Ag6PO5Br (F-43m) | DFT-LDA | density of states within about 0.4 eV of the Fermi level: 0.429 states/eV per atom